Calculations on SrMnPbBi (space group I4/mmm, no. 139) with SCAN (remark: not the ground state) yield a net spin moment of 1.11 Bohr magnetons per atom. Calculations on MoVSSe₃ (space group P3m1, no. 156) with r²SCAN+rVV10 yield a net spin moment of 0.15 Bohr magnetons per atom. Calculations on AgMn2InTe4 (space group I-42m) with DFT-PBE yield a net spin moment of 0.00 Bohr magnetons per atom. With DFT-PBEsol, we obtain for Li₂MnCo₃O₈ (space group R3m, no. 160) a net spin moment of 0.14 Bohr magnetons per atom. With LDA+U, we obtain for manganese(II) chloride (space group C2/m, no. 12) (+2.25% [100]/[010] shear strain) a net spin moment of 0.00 Bohr magnetons per atom. Calculations on Mn₃AgN (space group P-4m2, no. 115) with DFT-PBEsol yield a net spin moment of 0.00 Bohr magnetons per atom. Calculations on ScFeO₃ (space group R-3, no. 148) with DFT-PBEsol yield a net spin moment of 0.00 Bohr magnetons per atom. Calculations on Ba₃GdRhO₆ (space group R-3c, no. 167) with PBE+U yield a net spin moment of 0.64 Bohr magnetons per atom. With DFT (LDA), we obtain for MnNiP2S6 (space group C2) a net spin moment of 0.30 Bohr magnetons per atom. With DFT-PBE, we obtain for TiAu₂ (space group I4/mmm, no. 139) a net spin moment of 0.11 Bohr magnetons per atom. With DFT-r2SCAN, we obtain for VI₃O₉ (space group P6₃, no. 173) a net spin moment of 0.15 Bohr magnetons per atom. With PBE+U, we obtain for NaPtVF6 (space group P42nm) a net spin moment of 0.00 Bohr magnetons per atom.